DFT results

Task: estimate the GGA-PBEsol result for the band of the bend of CH bonded to two C and Hf (the 5th highest in wavenumber of 7 such; one mode per cell) at the reacting site after the step O-H* + Hf(MeCp)2Me(OMe) → O-Hf(MeCp)Me(OMe)* + MeCpH on α-cristobalite SiO2(101) with a single-silanol density of 4.9 nm⁻² (1.6 nm² surface cell) (remark: not checked against measurements; the product may have lower forms; rough, from few k-points).
Answer: infrared intensity (per cell, summed over both in-plane directions) 15 km/mol

Q: What does r²SCAN give for B substituting for Ga at the As core of a 30° Shockley partial in AsGa (F-43m, cubic) (Burgers vector 1/6⟨112⟩, line along ⟨110⟩, glide plane (111), core structure: glide set, with its core atoms paired along the line, one defect per 16.0 Å of line) (remark: this method missed its lab check in Si)?
A: The binding energy to the dislocation (positive if they attract, Fermi level 0.1 eV above the valence band) is 0.31 eV and the binding energy to the dislocation (positive if they attract, Fermi level 0.65 eV above the valence band) is 0.31 eV.

Q: What does RPBE ΔSCF on r2SCAN+rVV10 geometries give for a surface Ti atom (bonded to 5 N and H, and to C of the adsorbate; 0.1 Å below the adsorbate-free surface's top heavy atom) beside the adsorbed product of the step AlMe2* → AlMe* + Me* (earlier: AlMe3 monomer dissociates at its bond to Me) on pristine TiN (100) facet (at a coverage of 0.86/nm²) (remark: its lab check passed, but had no case like this; the program warned about the relaxation's electronic state; the product may have lower forms)?
A: The core-level Ti 2p3/2 binding-energy shift (relative to the substrate's own line) is 0.17 eV.

Task: estimate the r2SCAN on HSE06 geometries result for Cr_{Mg} in MgO (charge 0, spin 2, about D4h symmetry, nucleus: Mg with 6 O at 2.05 to 2.11 Å, 4.23 Å from the atom with the most spin, mean of 4 alike) (remark: the isotropic part lacks core polarization).
Answer: isotropic ²⁵Mg hyperfine coupling a -0.59 MHz and axial ²⁵Mg hyperfine coupling b (A∥ = a + 2b) -0.09 MHz